Computed values

formula & symmetry & case & method & result \\
\hline
tetragonal WSiGe & P4/mmm, no. 123 & (1+1) SL & PBE & DOS within ~0.4 eV of E$_F$ 0.215 states/eV per atom; G$_{Hill}$ 157.4 GPa; VRH Young's modulus 371.8 GPa; Poisson's ratio (Voigt–Reuss–Hill average) 0.181; polycrystalline longitudinal sound velocity 6.109 km s⁻¹; transverse acoustic velocity v$_T$ in polycrystalline form 3.812 km s⁻¹ \\
CuAgIn5Sn & P4mm & 2 + 2 superlattice & PBEsol & DOS within ~0.4 eV of E$_F$ 0.363 states/eV per atom \\
tetragonal TiNbCu$_2$Al$_4$ & P-4m2, no. 115 & - & PBEsol & DOS within ~0.4 eV of E$_F$ 0.746 states/eV per atom \\
monoclinic NbWGeSi$_3$ & Cm, no. 8 & - & PBEsol & DOS within ~0.4 eV of E$_F$ 0.260 states/eV per atom \\
hexagonal NbSiC$_2$ & P6$_3$mc, no. 186 & - & revTPSS & DOS within ~0.4 eV of E$_F$ 0.388 states/eV per atom \\
HfZrNbN3 & P3m1 & - & PBE & DOS within ~0.4 eV of E$_F$ 0.355 states/eV per atom \\
Ni4GeSi3 & Pm & - & LDA & DOS within ~0.4 eV of E$_F$ 0.281 states/eV per atom \\
PdNiGe2 & Pmn21 & - & PBEsol & DOS within ~0.4 eV of E$_F$ 0.303 states/eV per atom \\